MACE-MPA-0 (machine-learned potential) gives LaCrCl2F4 [I4/mmm, tetragonal] ((001) biaxial strain, ε = -1%) a volume of 23.4 Å³/atom.

r2SCAN gives HfCr4Ga3 [P4/mmm, tetragonal] a transverse speed of sound in a polycrystal of 2.891 km/s and an elastic Debye temperature of 386.6 K.

HSE06+D3 predicts that PF3 [Ama2, orthorhombic] (P = 8 GPa) has a longest distance from P to its first shell of neighbours of 1.581 Å and a change in volume of -31.74 %.

r2SCAN predicts that alpha-Zn2V2O7 [C2/c, monoclinic] (P = 1.5 GPa) has a hole mass (harmonic mean over directions) of 1.981 m_e.